Formula & Space group & experiment & Method & Calculated energy gap [eV] \\
\hline
PdSe & P63/mmc & PdSe (P42/m): band gap 0.2 eV (thermal gap) & HSEsol & 0.00 \\
molybdenum tungsten antimonide MoWSb$_3$ & Cm & - & DFT-PBEsol & 0.00 \\